Crystal  Symmetry  Case  Method  Average nearest-neighbor distance [Å]  Distance between the top and bottom atomic planes of the slab [Å]  Smallest interatomic separation [Å]
InAlSb2 (indium aluminum antimonide)  R3m  (11-20) facet, 8.9 Å film  LDA  2.684  7.553  2.643
ZrWTe8 (zirconium tungsten telluride)  P422  (100) facet, 6.6 Å film  PBE  2.848  4.386  2.831
tantalum monoboride (TaB)  Fm-3m  (001) facet, 11.5 Å film  PBE  2.259  9.491  2.208
Ti2GeSi3  C2  (100) surface, 4.2 Å film  PBE  2.473  2.524  2.421